Simulation summary

Q: What does PBE give for ZrRu3C (Pm-3m) (under 2 GPa)?
A: The near-Fermi-level density of states (DOS, window half-width ≈ 0.2 eV) is 0.290 states/eV per atom.

Q: What does PBEsol give for PdS (palladium monosulfide) (Fm-3m)?
A: The near-Fermi-level density of states (DOS, window half-width ≈ 0.2 eV) is 0.580 states/eV per atom and the average Fermi velocity is 8.699 10⁵ m/s.